Task: estimate the PET-MAD-S 1.6 (machine-learned potential) result for the lithium magnesium zinc arsenide Li$_4$Mg$_3$ZnAs$_4$ (space group P-43m).
Answer: mean lattice thermal conductivity at 300 K 5.294 W/(m K) and mean lattice thermal conductivity at 300 K with a single isotope of each element 5.437 W/(m K)